Calculated properties

compound  functional  remark  adatom–Pt bond length (shortest) at the lowest-barrier diffusion transition state [angstrom]  adatom z coordinate at the saddle point of the easiest hop, with the clean surface's topmost atom at z = 0 [angstrom]  Bader charge at the saddle point of the lowest-barrier hop [e]  size of the adatom's Hirshfeld spin moment at the activated state of the easiest hop [μ_B]
lone B ad-atom on Pt(111)  r2SCAN+rVV10  the program warned about an electronic state  1.90  1.04  0.95  0.00